Computed values

Within r2SCAN+rVV10, one Sc atom on free-standing monolayer 1T-PtSe2 with one Se vacancy in the upper face (remark: this method missed its lab check; a lower state that displaces an atom of the sheet isn't counted) is found to have an E_sheet + E_free atom − E_sheet+atom at the most stable site of 6.36 eV, a ΔE at the most stable site vs. bulk Sc of -2.17 eV and a most favourable site energy, adatom on the perfect sheet taken as zero of -1.91 eV. Within PBEsol ΔSCF on r2SCAN+rVV10 geometries, a Cl atom (no bond to the surface; accepting 2 H bonds from N) of reacted HCl (split into Cl (with no bond to the surface) and H (on N)) on NH₂/H-terminated Si(100)-(2×1) (one of each per dimer, all NH₂ on the same side of the dimer row) (adsorbate coverage of 0.85 per nm²) (remark: not checked against measurements; other products may be lower) is found to have a Cl 2p3/2 binding energy shift relative to Cl bonded to H in gas-phase HCl of -6.09 eV. Within r2SCAN+rVV10, HCl-adsorbed bixbyite In₂O₃(111) (10.1 HCl/nm², initially bare) (periodic surface cell, 1.78 nm² in area) (remark: a rebuilt layer, which a real surface needn't reach; from a provisional projection) is found to have a mean H-O ICOHP for added hydrogen bonded to 1 O of -8.86 eV and an average H–O ICOBI of added H atoms coordinated to 1 O of 0.72. Within HSE06 on r2SCAN geometries, an O atom (bonded to 1 In and 3 Zn; to 3 Zn without the defect; 3.23 Å from the defect) at interstitial H (charge -1; as a hydroxyl; nearest metals Zn at 2.3 Å, Zn at 2.4 Å, Zn at 2.8 Å, Zn at 2.8 Å and In at 2.8 Å) in amorphous phase of In-Ga-Zn-O with 5:1:6 cation stoichiometry (remark: such values missed their lab check; a learned potential made the glass; it may ionize in a larger cell; metals trap two of the electrons, and in HSE06 such forms are almost never as stable as charge +1; includes a lasting rearrangement of the glass) is found to have a NQCC C_Q for ¹⁷O of -2.07 MHz. Within r2SCAN+rVV10, single K atom on freestanding pristine monolayer ZrS₂ in the 1T phase (remark: this method missed its lab check; may not be converged) is found to have a saddle-point energy for permeation relative to the free atom of 3.32 eV and an energy change on moving one K atom from the bulk to the transition state for crossing the sheet of 4.24 eV. Within ωB97M-V/SMD//B3LYP-D4, water attack on Ge(OH)₃-F with Ge–F bond rupture in aqueous media (in neat water with 3 additional explicit waters, associative route) (remark: this method missed its lab check) is found to have an electronic part (gas phase) of the Gibbs activation barrier at 25 °C of -15.8 kJ mol⁻¹, a continuum solvation contribution to the Gibbs energy of activation at 25 °C of 7.1 kJ mol⁻¹, a ΔZPVE term in ΔG‡ (25 °C) of 2.8 kJ mol⁻¹, a ΔH_therm contribution to ΔG‡(25 °C) of -3.4 kJ mol⁻¹ and an entropic component of the activation free energy (−TΔS, 25 °C) of 49.7 kJ mol⁻¹. An O atom (bonded to 3 In and 1 Ga; 3.14 Å from the defect) at an O vacancy (charge 0; the missing O was bonded to 2 Ga and 1 Zn; nearest metals Ga at 1.4 Å, Ga at 1.6 Å, Zn at 2.2 Å, Ga at 3.3 Å and In at 3.3 Å) in reduced-density amorphous InGaZnO₄ (ρ = 5.24 g cm⁻³) was studied in r²SCAN (remark: such values missed their lab check; a learned potential made the glass; the sign means little, as η is near 1), where its NQCC C_Q for ¹⁷O equals 2.48 MHz and its quadrupolar asymmetry equals 0.91. Within r2SCAN+rVV10, SiHCl3 adsorbed on a-Al₂O₃ with a surface OH coverage of 7.2 per nm² (1.11 nm² of surface per supercell) (remark: includes a surface proton's move; one patch of a glass that a learned potential made; the slab has a lower form) is found to have a d_min(Si_molecule–O_surface) of 1.85 Å, a d_min(Cl_molecule–H_surface) of 2.17 Å, a maximum adsorption-induced Si–Cl bond stretching in the molecule of 12 % and a net molecular charge in the adsorbed state (Bader partitioning) of 0.01 e.